HfTiSn₂C₄ in P3m1, No. 156, (112̄0)-plane biaxial strain: -1% | r2SCAN meta-GGA | out-of-plane strain normal to (112̄0) 0.779 %